r²SCAN+rVV10 run on Y6RhTe2(100) surface in Pnma, YTe-terminated, with Y beneath finished: surface energy = 0.9 J m-2
DFT (r2SCAN) run on podlesnoite (BaCa2(CO3)2F2), (110) facet, O-terminated, with C beneath finished: surface energy = 0.6 J m-2
DFT (r2SCAN) run on Y2S3 (yttrium sesquisulfide) in Pnma, (100) facet, S-terminated, with Y and S beneath finished: surface energy = 0.7 J m-2
r²SCAN+rVV10 run on C14H14Cl2N4Pb(100) surface in P2/c, terminated by a half layer of Cl, with a half layer of Pb, H, a half layer of Cl and C beneath finished: surface energy = 0.2 J m-2
DFT (r2SCAN) run on Na in Im-3m, (100) surface, ending in half a plane of Na over Na finished: surface energy = 0.3 J m-2; vs observed: Na (Im-3m): mean surface energy 0.28 J/m²
DFT (r2SCAN) run on Pb3O(OH)2I2(001) surface in C2/m, I-terminated, with Pb beneath finished: surface energy = 0.1 J m-2
DFT (r2SCAN) run on SrIn2O4 in Pnma, (100) surface, ending in Sr over O finished: surface energy = 1.3 J m-2
DFT (r2SCAN) run on TmNi4Au(110) surface in F-43m, terminated by a half layer of Ni, with TmNi2Au beneath finished: surface energy = 2.0 J m-2
DFT (r2SCAN) run on Be in P63/mmc, (0001) surface, ending in Be over Be finished: surface energy = 1.8 J m-2; vs observed: Be (hcp, P63/mmc): mean surface energy 1 J/m²
DFT (r2SCAN) run on Eu2PdH4(001) surface in Pnma, EuPdH-terminated, with H beneath finished: surface energy = 0.7 J m-2
DFT (r2SCAN) run on GdCu(100) surface in Pm-3m, terminated by a half layer of Cu, with Gd beneath finished: surface energy = 1.4 J m-2
DFT (r2SCAN) run on NdPt2(100) surface in Fd-3m, terminated by a half layer of Nd, with 2 Pt beneath finished: surface energy = 1.4 J m-2
DFT (r2SCAN) run on PrCoGa in Pnma, (001) surface, ending in Pr over Ga finished: surface energy = 1.3 J m-2
r²SCAN+rVV10 run on C18H30CdN4O6S2(111) surface in P-1, terminated by 2 H, with OH (out of OH2), H (out of OH2) and C beneath finished: surface energy = 0.2 J m-2
r²SCAN+rVV10 run on CsCuS4 in P212121, (010) surface, ending in S over S (out of CsS), Cs (out of CsS) and CuS finished: surface energy = 0.4 J m-2
DFT (r2SCAN) run on ZrRh in Cmcm, (001) surface, ending in ZrRh over ZrRh finished: surface energy = 2.0 J m-2